Formula; Space group; Case; Method; Remark; Result
ferroelectric LiNbO3; R3c; Ta on Li's site; DFT-r2SCAN; -; "distance from the Ta atom to its nearest neighbour, O (charge +4) 1.93 Å; displacement of the Ta atom from the lattice site (charge +4) 0.02 Å; distance from the Ta atom to its nearest neighbour, O (charge +3) 1.93 Å; displacement of the Ta atom from the lattice site (charge +3) 0.05 Å; distance from the Ta atom to its nearest neighbour, O (charge +2) 2.00 Å; displacement of the Ta atom from the lattice site (charge +2) 1.64 Å"
B-niobia; -; Ta_Nb; DD-RSH-CAM; this charge state isn't settled; "distance from the Ta atom to its nearest neighbour, O (charge +2) 1.81 Å; displacement of the Ta atom from the lattice site (charge +2) 0.17 Å; distance from the Ta atom to its nearest neighbour, O (charge 0) 1.81 Å; displacement of the Ta atom from the lattice site (charge 0) 0.03 Å"